At the DFT-PBEsol level, Mn3PtNi8 (space group #12) shows a ⟨d⟩ from the Mn site to its 12 NNs of 2.515 Å.